1. Si(110), with one H on each top Si atom versus amorphous SiO2 with 4.1 OH per nm², initial uptake of SiH3Cl with no inhibitor, P_prec = 10 Pa: transition-state theory on rev-vdW-DF2//r2SCAN+rVV10 (no better than guessing on published processes) (remark: this method missed its lab check on sticking probabilities; first steps on ideal surfaces, not a film's selectivity; one patch of a glass that a learned potential made; the limits are for a further step that takes 1 s or no time; the slab has a lower form; this approach missed its lab check on selectivity) lower limit of log10 of the uptake rate on H-terminated Si(110) over that on SiO2 (400 °C) -9.1, lower limit of log10 of the uptake rate on H-terminated Si(110) over that on SiO2 (500 °C) -7.8, lower limit of log10 of the uptake rate on H-terminated Si(110) over that on SiO2 (600 °C) -6.8, upper limit of log10 of the uptake rate on H-terminated Si(110) over that on SiO2 (400 °C) -7.0, upper limit of log10 of the uptake rate on H-terminated Si(110) over that on SiO2 (500 °C) -6.0, upper limit of log10 of the uptake rate on H-terminated Si(110) over that on SiO2 (600 °C) -5.3